Computed values

bare (110)-oriented tungsten surface, C atom (bonded to 3 H and C; one of 2 alike) of intact adsorbed SiMe3(NEt2), coverage = 0.88/nm2 by r2SCAN ΔSCF on r2SCAN+rVV10 geometries (remark: its lab check passed, but had no case like this; the hole is probably overscreened in this small cell; a charge-transfer final state, so the main line may lie higher) → C 1s binding energy (referenced to the Fermi level, calibrated to one measured line) 285.48 eV
bare (010) surface of NiSi (space group Pnma, b < a and b < c), C atom (in C4H9S; bonded to 2 H, C and S) of reacted BuSH (split into C4H9S (on Si) and H (on Si)), coverage = 0.89/nm2 by r2SCAN ΔSCF on r2SCAN+rVV10 geometries (remark: its lab check passed, but had no case like this; the thin slab distorts; the surface is metastable, as it has a lower form; other products may be lower) → C 1s binding energy (referenced to the Fermi level, calibrated to one measured line) 284.89 eV
bare cubic TaN(100), distorted, C atom (in CH3; bonded to 3 H, and to Ta of the surface) of reacted CH3F (split into CH3 (on Ta) and F (on Ta)), coverage 0.65 per nm² by r2SCAN ΔSCF on r2SCAN+rVV10 geometries (remark: its lab check passed, but had no case like this; the thin slab distorts; the surface is metastable, as it has a lower form; the slab is probably too thin, so it may be 0.4 eV off; other products may be lower) → C 1s binding energy (referenced to the Fermi level, calibrated to one measured line) 283.15 eV
Ru(0001)-(2×2) with 0.25 ML of O in hcp sites, C atom (bonded to O and Cr, and to 3 Ru of the surface; one of 3 alike) of intact adsorbed Cr(CO)6, coverage = 0.99/nm2 by r2SCAN ΔSCF on r2SCAN+rVV10 geometries (remark: its lab check passed, but had no case like this; at best metastable, as a reacted form is lower) → C 1s binding energy (referenced to the Fermi level, calibrated to one measured line) 285.37 eV
amorphous Al2O3 with 7.2 F per nm², C atom (bonded to 3 C and Pt) of intact adsorbed Pt(MeCp)Me3, coverage 0.90 per nm² by r2SCAN ΔSCF on r2SCAN+rVV10 geometries (remark: its lab check passed, but had no case like this; one small patch, and a learned potential made the glass; the surface is metastable, as it has a lower form) → C 1s BE (vs. E_vac of the adsorbate-free surface, one-point calibration to experiment) 291.31 eV
4H-SiC slab with a bare (11-20) face, surface C atom (bonded to C and 2 Si; 0.5 Å above the adsorbate-free surface's top heavy atom) beside adsorbed atomic O, coverage = 0.93/nm2 by PBEsol ΔSCF on r2SCAN+rVV10 geometries (remark: a bond of the surface opens) → C 1s BE (vs. E_vac of the adsorbate-free surface, one-point calibration to experiment) 288.37 eV, C 1s core-level shift with respect to the substrate line 0.27 eV
bare Rh(111), C atom (in C3NiO3; bonded to O and Ni) of the adsorbed product of the step Ni(CO)4 → Ni(CO)3* + CO*, coverage 1.01 per nm² by r2SCAN ΔSCF on r2SCAN+rVV10 geometries (remark: its lab check passed, but had no case like this; the product may have lower forms) → C 1s binding energy (referenced to the Fermi level, calibrated to one measured line) 285.91 eV
clean (111)-oriented Cu2O surface, C atom (in C2H5; bonded to 3 H and C) of reacted ZnEt2 (split into C2H5Zn (on Cu and O) and C2H5O (with O from the slab, with no bond to the surface)), coverage = 0.81/nm2 by r2SCAN ΔSCF on r2SCAN+rVV10 geometries (remark: its lab check passed, but had no case like this; another termination may be more stable; the surface is metastable, as it has a lower form; includes a rearrangement of the slab; other products may be lower) → C 1s BE (vs. E_vac of the adsorbate-free surface, one-point calibration to experiment) 290.40 eV
bare Al(111), C atom (in CH3; bonded to 3 H, and to Al of the surface) of the adsorbed product of the step AlMe3 → AlMe2* + Me*, coverage 0.91 per nm² by PBEsol ΔSCF on r2SCAN+rVV10 geometries (remark: its lab check passed, but had no case like this; the product may have lower forms) → C 1s binding energy (referenced to the Fermi level, calibrated to one measured line) 283.22 eV
amorphous HfO2 bearing 6.7 fluorine atoms per square nanometer, C atom (bonded to H, 2 C and Hf; one of 5 alike) of intact adsorbed HfCp(NMe2)3, coverage = 0.84/nm2 by PBEsol ΔSCF on r2SCAN+rVV10 geometries (remark: its lab check passed, but had no case like this; one small patch, and a learned potential made the glass; the surface is metastable, as it has a lower form) → C 1s BE (vs. E_vac of the adsorbate-free surface, one-point calibration to experiment) 290.74 eV
Si0.5Ge0.5(100) with every Si–Ge dimer saturated by OH (on Si) and H (on Ge), adjacent dimers in a row oppositely oriented, C atom (in C4F6; bonded to 2 F and C, and to Si of the surface) of reacted hexafluorobutadiene (inserted into a surface Ge-Si bond), coverage = 0.82/nm2 by PBEsol ΔSCF on r2SCAN+rVV10 geometries (remark: its lab check passed, but had no case like this; one random arrangement of the alloy; other products may be lower) → C 1s BE (vs. E_vac of the adsorbate-free surface, one-point calibration to experiment) 293.03 eV
hydroxylated monoclinic ZrO2(-111), with 2.3 terminal OH, 2.3 bridging OH and 2.3 H2O per nm², C atom (in C9H24HfN3; bonded to 3 H and N; one of 3 alike) of the adsorbed product of the step O-H* + Hf(NEtMe)4 → O-Hf(NEtMe)3* + HNEtMe, coverage 0.75 per nm² by PBEsol ΔSCF on r2SCAN+rVV10 geometries (remark: its lab check passed, but had no case like this; the product may have lower forms) → C 1s BE (vs. E_vac of the adsorbate-free surface, one-point calibration to experiment) 290.06 eV